{"formula": "Ge3 S4 Zn1", "sg": "R3̄m", "xc": "GGA-PBEsol", "C44 [GPa]": 28.69, "Poisson's ratio from the Hill-averaged bulk and shear moduli": 0.319, "aggregate compressional wave velocity VP [km s⁻¹]": 5.057, "polycrystalline shear wave velocity [km s⁻¹]": 2.606, "Debye temperature from elastic constants [K]": 330.1}
{"formula": "Be2 Mg1 S5 Zn2", "sg": "R3m", "xc": "SevenNet-l3i5 (machine-learned potential)", "C44 [GPa]": 23.36, "Poisson's ratio from the Hill-averaged bulk and shear moduli": 0.325, "aggregate compressional wave velocity VP [km s⁻¹]": 6.233, "polycrystalline shear wave velocity [km s⁻¹]": 3.172, "Debye temperature from elastic constants [K]": 401.0}
{"formula": "Fe1 Ga1 Mn2", "sg": "P4/mmm", "xc": "MACE-MPA-0 (machine-learned potential)", "C44 [GPa]": 117.3, "Poisson's ratio from the Hill-averaged bulk and shear moduli": 0.317, "aggregate compressional wave velocity VP [km s⁻¹]": 5.197, "polycrystalline shear wave velocity [km s⁻¹]": 2.689, "Debye temperature from elastic constants [K]": 383.5}
{"formula": "Al2 Co8 Ta1 W1", "sg": "P3m1", "xc": "PET-OMat-S (machine-learned potential)", "C44 [GPa]": 59.15, "Poisson's ratio from the Hill-averaged bulk and shear moduli": 0.318, "aggregate compressional wave velocity VP [km s⁻¹]": 5.444, "polycrystalline shear wave velocity [km s⁻¹]": 2.812, "Debye temperature from elastic constants [K]": 408.1}